DFT results

monoclinic YNbO₄ (#13), element: Li by DFT-r2SCAN -> mean lithium binding energy at interstitial sites 0.71 eV, average lithium insertion voltage 0.71 V, ΔV/V_0 on Li insertion 14.7 %, energy above competing phases after full Li insertion 92 meV per atom